Simulation summary

Task: estimate the r2SCAN+rVV10 result for Mg2ThSe4 (Cccm, #66).
Answer: bulk modulus B_0 62 GPa

Q: What does r2SCAN give for Na2CdSnS4 (I-4)?
A: The bulk modulus B_0 is 30 GPa.

Q: What does PBE give for KNaCdTe2 (P-1)?
A: The bulk modulus B_0 is 14 GPa.

Task: estimate the r2SCAN result for CsRu2P2 (I4/mmm, #139).
Answer: bulk modulus B_0 58 GPa

Task: estimate the r2SCAN+rVV10 result for Cs2TiAl2As4 (P4_2/mcm, #132).
Answer: bulk modulus B_0 34 GPa

Task: estimate the r2SCAN result for YOs2P2 (I4/mmm).
Answer: bulk modulus B_0 183 GPa

Q: What does r2SCAN+rVV10 give for AgYTe2 (P-42_1m, #113)?
A: The bulk modulus B_0 is 47 GPa.

Q: What does r2SCAN give for MgBe4B3 (P4/mmm, #123)?
A: The bulk modulus B_0 is 139 GPa.

Task: estimate the r2SCAN result for ZrReSi (P-62m, #189).
Answer: bulk modulus B_0 221 GPa

Q: What does r2SCAN give for Hf2TaOs5Ga2 (R-3m)?
A: The bulk modulus B_0 is 257 GPa.

Task: estimate the r2SCAN result for CaCuZn2Al4 (P4/mmm, #123).
Answer: bulk modulus B_0 80 GPa

Q: What does r2SCAN give for ScTiIn2 (P4/mmm, #123)?
A: The bulk modulus B_0 is 83 GPa.